Q: What does r²SCAN give for CaFe2O4-type strontium yttrium oxide?
A: The depth of the self-trapped electron's level is 0.98 eV, the electron self-trapping energy is 0.01 eV and the depth of the level of an electron self-trapped on Y is 0.98 eV.

Q: What does r²SCAN give for a neutral Cu vacancy in Cu2CdGeS4 [I-42m] (Cu-rich)?
A: The defect formation energy is 0.62 eV.

Task: estimate the r²SCAN result for La4WSi5O18 [P1] (no spin).
Answer: density 4.93 g/cm³ and cohesive energy 6.66 eV/atom

Task: estimate the derived from the study of a defect (r2SCAN, against HSE06's band edges), and from the study of self-trapping (r2SCAN, with the carrier's self-interaction removed) result for the point defect H_i in BaO3Zn2 [Immm].
Answer: cost of replacing a hole by a proton -0.80 eV